First-principles data

crystal  symmetry  system  functional  remark  result
near-interface interstitial O atom in the HfO2-on-GaN(0001) stack  -  0.5 Å into the GaN from interface 1, the Ga face, (0001), of GaN against HfO2, bonded to 4 Ga at charge +1, bonded to 1 Ga + 1 Hf + 1 N at charge 0, Fermi level at the VBM of GaN, against O2 molecules  r2SCAN  one site in one model; includes a wider rearrangement of the stack; the defect moves or rebonds away from this site; its depth differs with its charge; not checked against measurements  E_form(q = +1) -0.40 eV
TiO2  I41/amd  anatase structure, in shear on (001) along [010], other stresses relaxed  RPBE  -  shear component of the Cauchy stress at an imposed shear strain of 19.2% 5.02 GPa
RuSi  Pm-3m  under a constant hydrostatic tension of 2 GPa, in shear on (110) along [001], other stresses relaxed, stress and strain counted from the hydrostatic state  r2SCAN  -  volumetric strain at a shear strain of 1.4% 0.0 %; volumetric strain at a shear strain of 3.5% 0.1 %; volumetric strain at a shear strain of 7% 0.4 %; volumetric strain at a shear strain of 10.5% 0.9 %
Pd5 cluster on Ir(111)  -  lowest flat-lying form  r2SCAN+rVV10  -  r_min(Pd-Pd) within the cluster 2.73 Å; shortest bond length to surface Ir 2.62 Å; sum of the Bader charges of the cluster atoms -0.05 e; total Hirshfeld spin moment of the cluster 0.0 μ_B; cluster–substrate binding energy excluding the relaxation of the detached cluster (positive = bound) 13.55 eV
a-In-Ga-O (cation ratio In:Ga = 1:1)  -  Ga atom (bonded to 4 O; 3.70 Å from the defect) at interstitial H (charge +1; as a hydroxyl; nearest metals In at 2.7 Å, In at 2.7 Å, In at 2.8 Å, Ga at 3.0 Å and Ga at 3.4 Å)  r2SCAN  such values missed their lab check; a learned potential made the glass  C_Q(⁷¹Ga) -17.5 MHz; quadrupole asymmetry parameter η 0.67
alpha-quartz SiO2  P3221  Hf on Si's site next to Sn on Si's site, charge +1, spin 1/2, about C1 symmetry, nucleus: O with 1 Sn at 2.01 Å and 1 Hf at 2.28 Å, with the most spin  HSE06  -  ¹⁷O A_iso -44.3 MHz; axial component of the ¹⁷O hyperfine tensor, (A∥ − A_iso)/2 -134 MHz; nuclear quadrupole coupling constant of ¹⁷O -13.8 MHz; η 0.78; Voronoi atomic spin population ρ 0.925 electrons; integrated s spin density inside the atomic PAW sphere 0.012 electrons
SiH3Cl adsorbed on the Si-terminated Mo3Si(110) surface precovered with 8.9 Si atoms/nm²  -  1.35 nm² cell  optB88-vdW//rev-vdW-DF2  the same calculation in rev-vdW-DF2 missed its lab check on clean surfaces; it binds differently on the clean surface  ΔΔE_ads vs. clean surface (positive = weaker binding) 0.95 eV
amorphous In-Ga-Zn oxide (In:Ga:Zn = 3:2:1)  -  O atom (bonded to 2 In and 1 Ga; 2.43 Å from the defect) at an O vacancy holding two H (charge 0; as two H on metals; the missing O was bonded to 2 In and 2 Ga; nearest metals Ga at 1.6 Å, Ga at 1.9 Å, In at 2.9 Å, In at 3.4 Å and In at 3.5 Å)  HSE06 on r2SCAN geometries  such values missed their lab check; a learned potential made the glass; includes a lasting rearrangement of the glass  ¹⁷O C_Q 6.07 MHz
bare diamond(100), with symmetric dimers (2×1)  -  surface C atom (bonded to 3 C, and to Hf of the adsorbate; 0.1 Å above the adsorbate-free surface's top heavy atom) beside reacted Hf(NMe2)4 (split into C8H23HfN4 (on C) and H (on C)), coverage 0.99 per nm²  r2SCAN on r2SCAN+rVV10 geometries  other products may be lower  Bader effective charge of carbon in the ground state -0.37 e; Bader atomic charge q(C) in the core-hole final state, hole charge counted -1.01 e
initially bare Si(111), with adatoms and rest atoms (2×2), after adsorbing 15.6 F per nm²  -  reaction 1/2 F2(g) → F(surface), 1.53 nm² cell  r2SCAN+rVV10  this method missed its lab check on metals; a rebuilt layer, which a real surface needn't reach  mean ΔE_rxn from zero up to this coverage -4.46 eV; average ΔE of reaction over the coverage range from 11.7 per nm² to the present coverage -3.76 eV
zinc-blende GaAs  F-43m  vanadium (V, which isn't a vacancy) on Ga's site, charge -1, spin 3/2, about C3v symmetry, nucleus: As with 4 Ga at 2.44 to 2.45 Å, 6.08 Å from the atom with the most spin, mean of 3 alike  PBEsol on HSE06 geometries  -  CQ(⁷⁵As) -6.49 MHz; Voronoi atomic spin population ρ 0.002 electrons
monoclinic (P21/c) Hf0.5Zr0.5O2 with Ce on 6.25% of the cation sites  -  clamped to the polar phase's (001) plane at +3% biaxial strain, in its own lowest orientation, one quasi-random Hf15Zr15Ce2O64 cell  r2SCAN  not checked against measurements  ΔE relative to the polar Pca2_1 film -102.6 meV per formula unit
protonolysis reaction Hf(CH3O)4(g) + HI(g) → Hf(CH3O)3I(g) + CH3OH(g)  -  -  ωB97M-V//ωB97X-D3(BJ)  this method missed its lab check on activation energies  activation enthalpy ΔH‡ at 298 K for the singlet pathway from isolated reactants -12.1 kJ/mol
β-Si3N4(0001) with 6.0 NH2 and 6.0 NH per nm²  -  reaction Ta-N-H* + AlCl3 → Ta-N-AlCl2* + HCl (next cycle's ligand exchange; following N-H* + TaCl5 → N-TaCl4* + HCl and then N-TaCl4* + NH3 → N-TaCl3(NH2)* + HCl and then N-TaCl3(NH2)* + NH3 → N-TaCl2(NH2)2* + HCl and then N-TaCl2(NH2)2* + NH3 → N-TaCl(NH2)3* + HCl and then N-TaCl(NH2)3* + NH3 → N-Ta(NH2)4* + HCl; the grafted Ta is bonded to one NH of the surface), 1.50 nm² cell  transition-state theory on HSE06-D3(BJ)//r2SCAN+rVV10 with a ωB97M-V cluster correction  r2SCAN+rVV10 missed its lab check on barriers; a higher saddle may lie on the way; a lower path may exist; the products lie above the transition state  log k (k in s⁻¹) for crossing the barrier from an intermediate, 100 °C -6.4; log k (k in s⁻¹) for crossing the barrier from an intermediate, 200 °C -2.3; log k (k in s⁻¹) for crossing the barrier from an intermediate, 300 °C 0.3; log k (k in s⁻¹) for crossing the barrier from an intermediate, 400 °C 2.2
a-Ga-Zn-O (cation ratio Ga:Zn = 2:1)  -  O atom (bonded to 2 Ga and 1 Zn at 1.84 to 1.90 Å), defect-free, quenched sample 4  LAK on r2SCAN geometries  such values missed their lab check; a learned potential made the glass  ¹⁷O C_Q 3.77 MHz
the aqueous cleavage of the Si-Ge bond of SiF3-Ge(SiH3)3 (a cluster model of SiGe) by F⁻  -  3 further explicit waters, etchant at 1 mol/L, associative path  LC-ωPBE-D3(BJ)/SMD//B3LYP-D4  this method missed its lab check; no saddle was found, so a constrained structure stands in for it  Gibbs free energy of the first transition state (Si-F bond formation) relative to the separated reactants at 25 °C 31.3 kJ/mol
one Ne atom on free-standing monolayer h-BN with a triangular 16-atom hole (ten B and six N) whose 12 rim atoms are replaced by O  -  the relaxed defect's two sides differ, and one is called the upper  r2SCAN+rVV10  r2SCAN+rVV10 missed its lab check on the few such cases measured  physisorption adsorption energy at the upper-surface minimum, negative if favorable -0.055 eV
α-quartz GeO2  P3121  interstitial Br, in the lowest form on its migration path  PBEsol  not checked against measurements  relaxation volume ΔV_rel of the +1 charge state, Fermi energy at the valence band edge 26.4 Å^3; relaxation volume in charge state +1 with the Fermi level at the conduction band minimum 31.4 Å^3
MgO  Fm-3m  Au on Mg's site, charge +1, spin 1, about Oh symmetry, nucleus: Au with 6 O at 2.17 Å, part of the defect and with the most spin  PBEsol on HSE06 geometries  transition-metal guests' couplings missed their lab check; the orbital term is left out, and may be large  A_iso(¹⁹⁷Au) -94.7 MHz; gold-197 anisotropic hf parameter b (A∥ = a + 2b) 0.00 MHz
intermediate local minimum on the PES of the gas-phase insertion RuCl2(CO)3 + SiF2 → Ru(SiClF2)Cl(CO)3  -  singlet, with both the old and the new bonds  ωB97M-V//ωB97X-D3(BJ)  not checked against measurements  enthalpy minus the summed enthalpies of the isolated reactants, all at 298 K -224.3 kJ/mol
Mo  Im-3m  atomic Br_ads on the (110) face, unreconstructed, with the step along [1-11], on the vicinal (5 4 -1) surface with terraces 11.5 Å wide, one Br per 8.1 Å of step, with Br in the terrace's middle, bonded to 3 Mo of the terrace  PBEsol  converged only to about 0.04 eV  change in work function (Φ − Φ_clean) -0.15 eV
Al-site-doped AlAs (F-43m) with 3.4×10²⁰ C atoms per cm³ (1.56% of that sublattice)  -  periodic array of neutral dopants, at the undoped r2SCAN lattice, no spin-orbit coupling  r2SCAN  not checked against measurements  calculated doping-induced band gap change between the host-like band edges -0.021 eV
gaseous SiMe3(OtBu)  -  name: (tert-butoxy)trimethylsilane  G0W0@ωB97X-D3(BJ)//ωB97X-D3(BJ)  -  vertical ionization energy from occupied level 1 (counted from the HOMO, degenerate levels as one) 9.9 eV; vertical ionization energy from occupied level 2 (counted from the HOMO, degenerate levels as one) 10.3 eV; vertical ionization energy from occupied level 3 (counted from the HOMO, degenerate levels as one) 11.2 eV; vertical ionization energy from occupied level 4 (counted from the HOMO, degenerate levels as one) 12.7 eV; vertical ionization energy from occupied level 5 (counted from the HOMO, degenerate levels as one) 13.0 eV; vertical ionization energy from occupied level 6 (counted from the HOMO, degenerate levels as one) 13.2 eV
Ni2Si  Pnma  Li migration by the interstitial mechanism, axes b < a < c  r2SCAN  -  Bader charge on Li in the most stable configuration 0.80 e; m_Li, lowest-energy state 0 μ_B; defect-induced volume change upon relaxation, lowest-energy state 13.5 Å^3; closest Li-Ni contact in the lowest-energy structure 1.93 Å; closest Li-Si contact in the lowest-energy structure 2.39 Å
tetragonal MgF2  -  point defect Rh_Mg  HSE06  a further charge may be stable  lowest stable charge state -1 e
a-InGaZnO (In:Ga:Zn = 1:3:2)  -  O atom (neighbours Ga at 1.86 Å (which has 4 O), Ga at 1.90 Å (4 O), Zn at 2.08 Å (5 O); 2.82 Å from the defect) at an O vacancy holding one H (charge +1; as H on metal; the missing O was bonded to 2 Ga and 1 Zn; nearest metals Ga at 1.8 Å, Zn at 2.0 Å, Ga at 2.8 Å, Zn at 3.3 Å and Ga at 3.5 Å)  HSE06 ΔSCF on r2SCAN geometries  not checked against measurements; a learned potential made the glass; includes a lasting rearrangement of the glass; without the cell's charged background, about 0.2 eV higher per unit of positive charge  O 1s binding energy relative to the average for oxygen in the defect-free film 0.04 eV
interstitial C near the interface of nitrided SiO2 on the polar faces of 4H-SiC  -  5.6 Å into the amorphous SiO2 from interface 1, the Si face, (0001), of 4H-SiC against nitrided SiO2, bonded to 1 O + 1 Si at charge +2, bonded to 1 O + 2 Si at charge -1  r2SCAN  one site in one model; includes a wider rearrangement of the stack; the same calculation in HSE06 missed its lab check  U_eff = E(q+1) + E(q−1) − 2E(q) at q = 0 2.84 eV
a-InGaZnO (In:Ga:Zn = 10:1:1)  -  O atom (bonded to 4 In at 2.11 to 2.53 Å), defect-free, quenched sample 7  LAK on r2SCAN geometries  such values missed their lab check; a learned potential made the glass  ¹⁷O C_Q -0.89 MHz
reaction Ru(CH2CHCHCH2)(PhEt)* + O* → Ru(CH2CHCCH2)(PhEt)* + OH* on Ru(10-15) precovered with 5.9 O per nm²  -  1.69 nm² cell, PhEt: ethylbenzene  harmonic transition-state theory on r2SCAN+rVV10//rev-vdW-DF2  the same calculation in rev-vdW-DF2 missed its lab check on clean surfaces' barriers; the layer rearranges into a higher form than its reference, and a lower one may exist; the search may have missed a lower arrangement of the layer; may be too fast, as any rise to the separated fragments isn't counted  200 °C forward rate constant per site at unit coverages, log10(k/s⁻¹) -4.0; 300 °C forward rate constant per site at unit coverages, log10(k/s⁻¹) -1.0; 400 °C forward rate constant per site at unit coverages, log10(k/s⁻¹) 1.1
amorphous In-Ga-Zn oxide (In:Ga:Zn = 1:4:1)  -  H on metal at interstitial H (charge -1)  r2SCAN  such values missed their lab check, which had only other elements; a learned potential made the glass; some sites include a lasting rearrangement of the glass; most sites probably have a lower form  mean abs(C_Q) of ²H over 8 sites coordinated by 1 Ga and 1 Zn 0.065 MHz; ²H quadrupole coupling constant magnitude C_Q averaged over the 3 sites where the ²H bonds to 1 In 0.052 MHz
V_O with added S near the a-SiO2/a-InGaZnO4 interface  -  1.3 Å into the amorphous InGaZnO4 from interface 1  HISS  one site in one model; a metastable level in HSE06; the glass itself may hold the carrier; the passivant doesn't stay bonded at the defect; includes a wider rearrangement of the stack; an unsure charge correction; the same calculation in HSE06 missed its lab check  (+5/+4) charge transition level above the VBM of amorphous InGaZnO4 2.57 eV
a-In-Zn-O (cation ratio In:Zn = 1:2)  -  Zn atom (bonded to 4 O; to 5 O without the defect; 3.58 Å from the defect) at an O vacancy holding two H (charge 0; as two H on metals; the missing O was bonded to 2 In and 1 Zn; nearest metals Zn at 1.8 Å, In at 1.9 Å, In at 2.4 Å, In at 3.1 Å and Zn at 3.6 Å)  LAK on r2SCAN geometries  such values missed their lab check; a learned potential made the glass  C_Q(⁶⁷Zn) -17.7 MHz